{"compound": "bare Ru(0001)", "system": "reaction Hf(NMe2)4 → C8H23HfN4* + H* (by C-H scission; Hf(NMe2)4 = tetrakis(dimethylamido)hafnium) at a full inhibitor layer of ethanol (bound by EtOH → C2H5O* + ½ H2; 5.7 per nm²), less one molecule per cell,, 1.57 nm² cell, gas at 10 Pa", "method": "transition-state theory on optB88-vdW//r²SCAN+rVV10", "remark": "not checked against measurements; an unconfirmed saddle; assumes that the H is carried off; the inhibitors move aside, over an unknown barrier; with estimated vibrations", "log10 of the net rate per site in s⁻¹, ignoring competing reactions (150 °C)": -5.7, "log10 of the net rate per site in s⁻¹, ignoring competing reactions (250 °C)": -5.9, "log10 of the net rate per site in s⁻¹, ignoring competing reactions (350 °C)": -6.0}
{"compound": "a-SiO2 with a surface OH coverage of 4.1 per nm²", "system": "reaction Mo(CO)6 → Mo(CO)5* + CO at a full inhibitor layer of pivalic acid (bound by tBuCOOH + OH* → C5H9O2* + H2O; 2.8 per nm²), 1.45 nm² cell, gas at 10 Pa", "method": "transition-state theory on optB88-vdW//r²SCAN+rVV10", "remark": "not checked against measurements; one patch of a glass that a learned potential made; the slab has a lower form; with estimated vibrations", "log10 of the net rate per site in s⁻¹, ignoring competing reactions (150 °C)": -15.9, "log10 of the net rate per site in s⁻¹, ignoring competing reactions (250 °C)": -13.0, "log10 of the net rate per site in s⁻¹, ignoring competing reactions (350 °C)": -10.9}
{"compound": "clean TiN(100)", "system": "reaction Mo(NtBu)2(NMe2)2 → Mo(NtBu)2(NMe2)* + NMe2* (Mo(NtBu)2(NMe2)2 = bis(tert-butylimido)bis(dimethylamido)molybdenum) at a full inhibitor layer of pyridine (bound by pyridine → C5H4N* + ½ H2; 4.5 per nm²), 1.78 nm² cell, gas at 10 Pa", "method": "transition-state theory on r²SCAN+rVV10", "remark": "not checked against measurements; a structure isn't fully relaxed; from a constrained structure, not a true saddle; the final products' energy is unknown; with estimated vibrations", "log10 of the net rate per site in s⁻¹, ignoring competing reactions (150 °C)": -46.9, "log10 of the net rate per site in s⁻¹, ignoring competing reactions (250 °C)": -39.3, "log10 of the net rate per site in s⁻¹, ignoring competing reactions (350 °C)": -34.2}
{"compound": "bare tungsten(110)", "system": "reaction Ru(PhEt)(Et-chd) → Ru(PhEt)* + Et-chd* (Ru(PhEt)(Et-chd) = (1-ethyl-1,4-cyclohexadiene)(ethylbenzene)ruthenium), 1.13 nm² cell, gas at 10 Pa", "method": "transition-state theory on rev-vdW-DF2//r²SCAN+rVV10", "remark": "this method missed its lab check on sticking probabilities; crowded by its periodic images; from a constrained structure, not a true saddle; the adsorbed molecule has a nearly broken bond; with estimated vibrations", "log10 of the net rate per site in s⁻¹, ignoring competing reactions (150 °C)": 4.1, "log10 of the net rate per site in s⁻¹, ignoring competing reactions (250 °C)": 4.1, "log10 of the net rate per site in s⁻¹, ignoring competing reactions (350 °C)": 4.1, "log10 of the net rate per site in s⁻¹, ignoring competing reactions (450 °C)": 4.0}
{"compound": "amorphous Si3N4 with 4.3×10¹⁴ cm⁻² NH2 and 4.3×10¹⁴ cm⁻² NH", "system": "reaction N-H* + Ru(EtCp)2 → N-Ru(EtCp)* + EtCpH (Ru(EtCp)2 = bis(ethylcyclopentadienyl)ruthenium) at a full inhibitor layer of hexafluoroacetylacetone (enol) (bound by Hhfac + NH2* → C5HO2F6* + NH3; 1.7 per nm²), 1.16 nm² cell, gas at 10 Pa", "method": "transition-state theory on r²SCAN+rVV10", "remark": "not checked against measurements; its edge-sharing tetrahedra may be unusually reactive; one patch of a glass that a learned potential made; the slab has a lower form; with estimated vibrations", "log10 of the net rate per site in s⁻¹, ignoring competing reactions (150 °C)": -35.9, "log10 of the net rate per site in s⁻¹, ignoring competing reactions (250 °C)": -28.3, "log10 of the net rate per site in s⁻¹, ignoring competing reactions (350 °C)": -23.2}
{"compound": "bare copper(111)", "system": "reaction [C2H3O2]* + MoO2Cl2 → Cl* + [C2H3O2]MoO2Cl* at a full inhibitor layer of acetic acid (bound by AcOH → C2H3O2* + ½ H2; 6.7 per nm²), 1.48 nm² cell, gas at 10 Pa", "method": "transition-state theory on r²SCAN+rVV10", "remark": "not checked against measurements; from a constrained structure, not a true saddle; the product can fall back, so it assumes a further step that takes 1 s; the top may be a constrained point on the way into the layer; with estimated vibrations", "log10 of the net rate per site in s⁻¹, ignoring competing reactions (250 °C)": -6.5, "log10 of the net rate per site in s⁻¹, ignoring competing reactions (400 °C)": -7.9, "log10 of the net rate per site in s⁻¹, ignoring competing reactions (550 °C)": -8.8}
{"compound": "a-Al2O3 with a surface OH coverage of 7.2 per nm²", "system": "reaction O-H* + MoO2Cl2 → O-MoO2Cl* + HCl at a full inhibitor layer of (diethylamino)trimethylsilane (bound by SiMe3(NEt2) + H* → SiC3H9* + C4H11N; 2.7 per nm²), 1.11 nm² cell, gas at 10 Pa", "method": "transition-state theory on HSE06-D3(BJ)//r²SCAN+rVV10", "remark": "not checked against measurements; one patch of a glass that a learned potential made; the slab has a lower form; with estimated vibrations", "log10 of the net rate per site in s⁻¹, ignoring competing reactions (250 °C)": -0.9, "log10 of the net rate per site in s⁻¹, ignoring competing reactions (400 °C)": -1.0, "log10 of the net rate per site in s⁻¹, ignoring competing reactions (550 °C)": -1.0}
{"compound": "a-HfO2 with a surface OH coverage of 6.7 per nm²", "system": "reaction O-H* + Hf(OtBu)4 → O-Hf(OtBu)3* + tBuOH (Hf(OtBu)4 = tetrakis(tert-butoxo)hafnium) at a full inhibitor layer of trimethoxy(propyl)silane (bound by Si(nPr)(OMe)3 + H* → SiC5H13O2* + CH4O; 2.5 per nm²), 1.19 nm² cell, gas at 10 Pa", "method": "transition-state theory on r²SCAN+rVV10", "remark": "not checked against measurements; crowded by its periodic images; from a constrained structure, not a true saddle; one patch of a glass that a learned potential made; the final products' energy is unknown; with estimated vibrations", "log10 of the net rate per site in s⁻¹, ignoring competing reactions (150 °C)": -48.3, "log10 of the net rate per site in s⁻¹, ignoring competing reactions (250 °C)": -40.7, "log10 of the net rate per site in s⁻¹, ignoring competing reactions (350 °C)": -35.5}